Simulation summary

We ran N12 on InGa₂Sb₃ (P6₃mc, #186) and found that its lowest optical phonon at the zone centre (negative if imaginary) is 21.88 cm⁻¹.

We ran SG4 on Ti (P6/mmm) (-1.2% uniaxial strain along [1-100]) and found that its lowest optical phonon at the zone centre (negative if imaginary) is 137.6 cm⁻¹.

We ran r²SCAN on CaMg₂Pd₃ (P4/mmm, #123) and found that its lowest optical phonon at the zone centre (negative if imaginary) is 75.77 cm⁻¹.

When Tl₃In₂Cl₂Br₃ (Cm, #8) is calculated with r²SCAN, the lowest optical phonon at the zone centre (negative if imaginary) is 25.00 cm⁻¹.

We ran r²SCAN on Ag₂CuIn (P4/mmm, #123) and found that its lowest optical phonon at the zone centre (negative if imaginary) is 72.83 cm⁻¹.

When In₂GaNSb₂ (P3m1, #156) is calculated with MACE-MPA-0 (machine-learned potential), the lowest optical phonon at the zone centre (negative if imaginary) is 20.25 cm⁻¹.

When In₃TePS (P3m1, #156) is calculated with SevenNet-l3i5 (machine-learned potential), the lowest optical phonon at the zone centre (negative if imaginary) is 48.51 cm⁻¹.

We ran r²SCAN on Ag2ScGaSe4 (I-4) and found that its lowest optical phonon at the zone centre (negative if imaginary) is 24.79 cm⁻¹.

When YPt₃P (P4mm, #99) (under biaxial strain of -3% in the (001) plane) is calculated with r²SCAN, the lowest optical phonon at the zone centre (negative if imaginary) is 79.98 cm⁻¹.

When CdZn2S2Se (C222) (+0.5% biaxial strain in the (001) plane) is calculated with HISS, the lowest optical phonon at the zone centre (negative if imaginary) is 37.58 cm⁻¹.

We ran MACE-MPA-0 (machine-learned potential) on Ag₂Ga₃ (P3̄m1, #164) and found that its lowest optical phonon at the zone centre (negative if imaginary) is 45.18 cm⁻¹.

We ran PET-MAD-S 1.6+D3(BJ) (machine-learned potential) on SrCu₂Te₂ (I4/mmm, #139) (under uniaxial strain of +2.4% in the [100] direction, other dimensions fixed) and found that its lowest optical phonon at the zone centre (negative if imaginary) is 40.35 cm⁻¹.

When In₄PNSb₂ (Amm2, #38) is calculated with r²SCAN, the lowest optical phonon at the zone centre (negative if imaginary) is 34.65 cm⁻¹.

We ran r²SCAN on MgSe (R3m, #160) (+3% strain applied along the [11̄00] axis) and found that its lowest optical phonon at the zone centre (negative if imaginary) is 52.14 cm⁻¹, its mean electronic relative permittivity is 4.245 and its long-wavelength refractive index (mean over directions) is 2.060. In the lab, unstrained MgSe (rock salt, Fm-3m) shows an electronic permittivity of 5.9 and a refractive index of 2.44 (at 589 nm).

We ran PBEsol on Zr3InB4 (Pmmm) and found that its lowest optical phonon at the zone centre (negative if imaginary) is 123.0 cm⁻¹, its electron-phonon coupling constant λ is 0.375 and its electrons' mean free path at 300 K is 7.096 nm.

When β-WB (Cmcm, #63) (+1% strain applied along the [001] axis) is calculated with r²SCAN, the lowest optical phonon at the zone centre (negative if imaginary) is 159.2 cm⁻¹.

When SrPbF₆ (R3̄m, #166) (using the SrGeF₆ cell parameters) is calculated with PET-MAD-S 1.6+D3(BJ) (machine-learned potential), the lowest optical phonon at the zone centre (negative if imaginary) is -169.4 cm⁻¹.

When ordered Hf₀.₅Ti₀.₅O₂ (I4̄m2, #119) is calculated with PBEsol (remark: doubtful: two programs disagree under PBEsol), the lowest optical phonon at the zone centre (negative if imaginary) is -125.4 cm⁻¹.

We ran PET-OMAD-S (machine-learned potential) on LuTaGe4 (Amm2) and found that its lowest optical phonon at the zone centre (negative if imaginary) is 75.63 cm⁻¹.

We ran r²SCAN on ordered HgSe₀.₇₅S₀.₂₅ (Amm2, #38) (under uniaxial strain of -4.5% in the [010] direction, other dimensions fixed) and found that its lowest optical phonon at the zone centre (negative if imaginary) is -26.86 cm⁻¹.

When FeSi-type CoSi (-2.4% strain applied along the [110] axis) is calculated with GFN1-xTB (tight binding), the lowest optical phonon at the zone centre (negative if imaginary) is 163.6 cm⁻¹.

We ran r²SCAN on BaHgAsH (P4/nmm, #129) (under biaxial strain of -0.5% in the (001) plane) and found that its lowest optical phonon at the zone centre (negative if imaginary) is -27.96 cm⁻¹.

We ran r²SCAN on Ag2AlF5 (Immm) and found that its lowest optical phonon at the zone centre (negative if imaginary) is 79.04 cm⁻¹, its mean electronic relative permittivity is 2.637 and its long-wavelength refractive index (mean over directions) is 1.624.

When Ti3Ta2NbC6 (P-3m1) is calculated with PBEsol, the lowest optical phonon at the zone centre (negative if imaginary) is 81.92 cm⁻¹, the resistivity from phonons at 300 K (in the basal plane) is 15.89 μΩ cm, the resistivity from phonons at 300 K (along c) is 16.41 μΩ cm, the electron-phonon coupling constant λ is 0.491 and the electrons' mean free path at 300 K is 6.689 nm.